Computed values

1. ordered ScSbSe0.5Te2.5 (Cm): PET-OMAD-S (machine-learned potential) formation energy per atom -0.69 eV atom⁻¹
2. ordered Na0.5Li0.5MnTe2 (Pm): DFT (PBEsol) net spin moment 1.01 μB per atom
3. Sr2Zn3As2O2 (I4/mmm): DFT (r2SCAN) computed lowest direct bandgap 1.119 eV
4. perovskite-type RbNbO3 (Amm2), +1.2% uniaxial strain along [001]: GW (G0W0 from PBE) computed lowest direct bandgap 4.548 eV
5. rutile-type ruthenium dioxide, 1.5 GPa: DFT (PBE) lattice parameter a 4.513 Å, c-axis lattice parameter 3.118 Å, mass per unit volume 6.958 g/cm^3, average nearest-neighbor distance 1.951 Å, min. O–1NN distance 1.951 Å, largest O–ligand distance in the first coordination shell 1.992 Å [measured: RuO2 (P42/mnm) at ambient pressure: a = 4.49, c = 3.106 Å; RuO2 (tetragonal, P42/mnm) at ambient pressure: density = 6970 kg/m³ (298 K)]
6. PtCuAl3 (I4mm): DFT (PBEsol) computed E_gap 0.00 eV
7. MoReSe4 (P-6m2): optB88-vdW (remark: doubtful: it includes the strain energy of another functional's geometry) formation energy per atom -0.35 eV atom⁻¹
8. YGa2N3 (P-3m1): PET-MAD-S 1.6 (machine-learned potential) polycrystalline shear modulus in the Voigt-Reuss-Hill approximation 95.13 GPa, Young's modulus E in the Hill approximation 247.9 GPa, second-order elastic constant C11 380.7 GPa, second-order elastic constant C12 156.4 GPa, second-order elastic constant C13 94.50 GPa, second-order elastic constant C33 433.1 GPa